Calculated properties

| compound | system | theory | remark | result |
|---|---|---|---|---|
| Cu<sub>3</sub>Au(111)/BeAl<sub>2</sub>O<sub>4</sub>(100) interface | - | r2SCAN+rVV10 | - | interfacial separation 1.96 Å |
| crystalline ScZr/amorphous ZrO<sub>2</sub> interface, with 2 O/nm² at the interface | - | DFT-r2SCAN | a learned potential made the glass; this method failed its lab check | effective workfunction Φ<sub>eff</sub> 3.299 eV |
| CuZn(110) on LaGaO3(100) (orthorhombic perovskite structure) | - | r2SCAN+rVV10 with HSE06 band edges | - | electron injection barrier 1.97 eV |
| orthorhombic Y<sub>4</sub>C<sub>5</sub>(110)/hexagonal CdSe(11-20) junction | - | r2SCAN+rVV10 | - | minimum atom–atom distance between film and substrate 2.30 Å; interfacial dipole energy -0.86 eV |
| ML SnO/Ti(10-10) | - | r2SCAN+rVV10 | the sheet didn't stay whole | unrelaxed interfacial cleavage energy 5.409 J/m^2; interfacial spacing 1.734 Å; WF of the contact 4.042 eV; ΔE<sub>vac</sub> on adding the sheet -0.056 eV |
| 1L-CdPSe<sub>3</sub>/1L-ZrNI | - | r2SCAN+rVV10 with HSE06 band edges | this method failed a lab check: barrier for holes | valence band discontinuity ΔE<sub>v</sub> (positive if higher in ZrNI) 0.856 eV |
| V<sub>2</sub>B<sub>3</sub>/ZnO(0001) Schottky contact | - | DFT-r2SCAN | - | interface energy E<sub>int</sub> 1.86 J/m^2 |
| TiSi(101)/Si(001) junction with La replacing Ti at the interface | at a coverage of 1.69 × 10¹⁴ atoms cm⁻² | DFT-r2SCAN | another sort of site lies lower; an idealized interface; this method failed its lab check | electron Schottky barrier height 0.33 eV; φ<sub>B</sub>,p 0.45 eV |
| SrHfO3/Ba0.5Sr0.5Zr0.75Ti0.25O3 on Ba0.5Sr0.5Zr0.75Ti0.25O3(001) | - | a dielectric-dependent hybrid + SOC | this method failed a lab check: barrier for electrons | conduction band discontinuity ΔE<sub>c</sub> (positive if higher in Ba<sub>0.5</sub>Sr<sub>0.5</sub>Zr<sub>0.75</sub>Ti<sub>0.25</sub>O<sub>3</sub>) -1.706 eV |
| ZrB12 on Ge(111) | - | DFT-r2SCAN | - | interface energy E<sub>int</sub> 1.56 J/m^2 |
| orthorhombic Pd<sub>2</sub>B(110)/monoclinic HgCdO<sub>2</sub>(100) interface | - | r2SCAN+rVV10 with HSE06 band edges | this method failed a lab check: a barrier's change between two metals on one substrate | electron injection barrier 0.09 eV; hole injection barrier 1.76 eV |
| NbNi3 on AlGaN2(10-10) | - | r2SCAN with HSE06 band edges | this method failed its lab check | electron injection barrier 1.97 eV; hole injection barrier 2.21 eV |